Calculated properties

Q: What does GGA-PBE give for VCoP (No. 62)?
A: The cell volume per atom is 11.4 A^3/atom.

Q: What does r²SCAN give for CrPdAu$_{3}$ (No. 63)?
A: The ρ$_{calc}$ is 15.18 g/cm³, the energy above the convex hull of competing phases is 8 meV per atom, the E$_{coh}$ is 3.69 eV/atom and the total density of states (TDOS) at E$_{F}$ is 0.44 per eV per atom.